Computed values

We ran a collision-limit estimate on ωB97M(2)//PBE0-D3(BJ) with Lindemann falloff on the gas-phase reaction CH3CH(CH3)NCH2 → CH3CHCH3 + CH2N (remark: not checked against measurements) and found that its common logarithm of an upper bound to k in s⁻¹ at 300 °C, N₂ bath gas at 100 Pa is -8.7.
When the gas-phase reaction Rh(Me-amd)(CO)2 → Rh(CO)2 + Me-amd (Me-amd: N,N'-dimethylacetamidinate) is calculated with a collision-limit estimate on ωB97M(2)//PBE0-D3(BJ) with Lindemann falloff (remark: not checked against measurements; far from the other functionals), the common logarithm of an upper bound to k in s⁻¹ at 300 °C, N₂ bath gas at 100 Pa is -16.7.
When the gas-phase reaction TaH3Cp2 → TaH2Cp2 + H is calculated with a collision-limit estimate on CCSD(T)//PBE0-D3(BJ) with Lindemann falloff (remark: not checked against measurements), the common logarithm of an upper bound to k in s⁻¹ at 300 °C, N₂ bath gas at 100 Pa is -7.5.
We ran a collision-limit estimate on CCSD(T)//PBE0-D3(BJ) with Lindemann falloff on the gas-phase reaction Mo((CH3)3CN)2Cl2 → Mo((CH3)3CN)Cl2 + (CH3)3CN (remark: not checked against measurements; a species has a lower, rearranged form) and found that its common logarithm of an upper bound to k in s⁻¹ at 300 °C, N₂ bath gas at 100 Pa is -19.7.
We ran a collision-limit estimate on ωB97M-V//PBE0-D3(BJ) with Lindemann falloff on the gas-phase reaction Al(N(CH3)2)2Cp → Al(N(CH3)2)Cp + N(CH3)2 (remark: not checked against measurements) and found that its common logarithm of an upper bound to k in s⁻¹ at 300 °C, N₂ bath gas at 100 Pa is -13.1.
We ran a collision-limit estimate on CCSD(T)//PBE0-D3(BJ) with Lindemann falloff on the gas-phase reaction Al(acac)I2 → Al(CH3C(O)CHC(CH2)O)I2 + H (acac: acetylacetonate) (remark: not checked against measurements) and found that its common logarithm of an upper bound to k in s⁻¹ at 300 °C, N₂ bath gas at 100 Pa is -19.0.
When the gas-phase reaction SiCl4 → SiCl3 + Cl is calculated with a collision-limit estimate on r²SCAN-D4//PBE0-D3(BJ) with Lindemann falloff (remark: not checked against measurements), the common logarithm of an upper bound to k in s⁻¹ at 300 °C, N₂ bath gas at 100 Pa is -23.5.
We ran a collision-limit estimate on CCSD(T)//PBE0-D3(BJ) with Lindemann falloff on the gas-phase reaction Al(C2H5)2(CH3) → Al(C2H5)(CH3) + C2H5 (remark: not checked against measurements) and found that its common logarithm of an upper bound to k in s⁻¹ at 300 °C, N₂ bath gas at 100 Pa is -9.6.
When the gas-phase reaction CH2CO → CH2 + CO is calculated with a collision-limit estimate on PBE0-D3(BJ) with Lindemann falloff (remark: not checked against measurements; the products need a change of spin), the common logarithm of an upper bound to k in s⁻¹ at 300 °C, N₂ bath gas at 100 Pa is -18.8.
When the gas-phase reaction Al(N(CH3)2)2(EtCp) → Al(N(CH3)2)(EtCp) + N(CH3)2 is calculated with a collision-limit estimate on r²SCAN-D4//PBE0-D3(BJ) with Lindemann falloff (remark: not checked against measurements), the common logarithm of an upper bound to k in s⁻¹ at 300 °C, N₂ bath gas at 100 Pa is -8.8.
When the gas-phase reaction NbI5 → NbI4 + I is calculated with a collision-limit estimate on ωB97M-V//PBE0-D3(BJ) with Lindemann falloff (remark: not checked against measurements; unsure, as CCSD(T) disagrees), the common logarithm of an upper bound to k in s⁻¹ at 300 °C, N₂ bath gas at 100 Pa is 4.9.
We ran a collision-limit estimate on ωB97M(2)//PBE0-D3(BJ) with Lindemann falloff on the gas-phase reaction CH2CHCHCHCCH → CH2CHCHCCCH + H (remark: not checked against measurements) and found that its common logarithm of an upper bound to k in s⁻¹ at 300 °C, N₂ bath gas at 100 Pa is -22.1.
When the gas-phase reaction Ir(MeCp)(chd) → Ir(cyclo[CH2CHCHCHCHCH])(MeCp) + H (chd: 1,3-cyclohexadiene) is calculated with a collision-limit estimate on ωB97M(2)//PBE0-D3(BJ) with Lindemann falloff (remark: not checked against measurements), the common logarithm of an upper bound to k in s⁻¹ at 300 °C, N₂ bath gas at 100 Pa is -17.2.
We ran a collision-limit estimate on CCSD(T)//PBE0-D3(BJ) with Lindemann falloff on the gas-phase reaction SiH4 → SiH3 + H (remark: not checked against measurements) and found that its common logarithm of an upper bound to k in s⁻¹ at 300 °C, N₂ bath gas at 100 Pa is -21.2.
When the gas-phase reaction Hf(N(CH3)2)4 → Hf(N(CH3)2)3 + N(CH3)2 is calculated with a collision-limit estimate on ωB97M-V//PBE0-D3(BJ) with Lindemann falloff (remark: not checked against measurements), the common logarithm of an upper bound to k in s⁻¹ at 300 °C, N₂ bath gas at 100 Pa is -16.3.
When the gas-phase reaction CH3C(CH3)C(CH3)CH3 → CH3C(CH3)CCH3 + CH3 is calculated with a collision-limit estimate on CCSD(T)//PBE0-D3(BJ) with Lindemann falloff (remark: not checked against measurements), the common logarithm of an upper bound to k in s⁻¹ at 300 °C, N₂ bath gas at 100 Pa is -17.0.